DFT results

A (1 0 0)-oriented surface of La3Rh2Ge4 (lanthanum rhodium germanide) (C2/m) was studied in r²SCAN, where its surface energy γ equals 1.04 J/m^2.
Within r²SCAN, an ordered Mg0.25Zn0.75O(0 0 1) slab (I4/mmm) is found to have a surface energy γ of 0.90 J/m^2.
Within r²SCAN, a (20-23)-oriented surface of Hf2Mn3Si (hafnium manganese silicide) (P63/mmc) is found to have a surface energy γ of 2.41 J/m^2.
Within r²SCAN, an intermetallic NiPd2Zn(1 0 1) slab (Fm-3m) is found to have a surface energy γ of 1.77 J/m^2.
The (001) surface of Al2SiO5 (C2/m) was studied in r²SCAN, where its surface energy γ equals 0.32 J/m^2.
The (110) surface of GeSiS4 (I-4) was studied in r²SCAN, where its surface energy γ equals 0.54 J/m^2.
A (1 0 0)-oriented surface of KCo3Os4O12 (potassium cobalt osmium oxide) (Im-3) was studied in r²SCAN, where its surface energy γ equals 1.31 J/m^2.
A (10-11)-oriented surface of Ti3Mn2Si3 (titanium manganese silicide) (P63/mcm) was studied in r²SCAN, where its surface energy γ equals 2.23 J/m^2.
Within r²SCAN, an ordered Mg0.25Hg0.25Zn0.5S(1 1 0) slab (I-4) is found to have a surface energy γ of 0.56 J/m^2.
Within r²SCAN, a K18VAs5S24(1 1 6) slab (P-4) is found to have a surface energy γ of 0.31 J/m^2.
Within r²SCAN, a (1 0 0)-oriented surface of V6InSb (vanadium indium antimonide) (Pm-3) is found to have a surface energy γ of 1.87 J/m^2.
The (10-1) surface of CuV8O20 (P2/m) was studied in r²SCAN, where its surface energy γ equals 0.39 J/m^2.
Within r2SCAN+rVV10, a (20-21)-oriented surface of Cs3Eu2Cl9 (cesium europium chloride) (P-3m1) is found to have a surface energy γ of 0.25 J/m^2.
Within r2SCAN+rVV10, the (11-20) surface of Ac3MgAgAs4 (R3m) is found to have a surface energy γ of 1.14 J/m^2.
A (10-11)-oriented surface of Li2S (lithium sulfide) (P-3m1) was studied in r²SCAN (remark: perhaps lowered by a distortion), where its surface energy γ equals 0.27 J/m^2.
an intermetallic ThIrCu(1 0 2) slab (Pnma) was studied in r²SCAN, where its surface energy γ equals 1.42 J/m^2.
Within r²SCAN, an ordered Mg0.5Zn0.5Mn(1 1 1) slab (F-43m) is found to have a surface energy γ of 1.41 J/m^2.
a WO2I2(3 1 0) slab (I4/m) was studied in r2SCAN+D4, where its surface energy γ equals 0.07 J/m^2.
The (100) surface of Sr2Bi2O7 (Imma) was studied in r²SCAN, where its surface energy γ equals 1.08 J/m^2.
an intermetallic Rb2AuBi(1 0 0) slab (Cmcm) was studied in r²SCAN, where its surface energy γ equals 0.18 J/m^2.
Within r²SCAN, a chalcopyrite ZnGeP2(1 0 1) slab is found to have a surface energy γ of 0.94 J/m^2.
a Cr3Co2SiC(1 0 0) slab (Fd-3m) was studied in r²SCAN, where its surface energy γ equals 2.83 J/m^2.
an intermetallic TiW7(1 1 1) slab (P4/mmm) was studied in r²SCAN, where its surface energy γ equals 3.81 J/m^2.
an intermetallic TaMn3Pd12(0 0 1) slab (P4/mmm) was studied in r²SCAN, where its surface energy γ equals 1.64 J/m^2.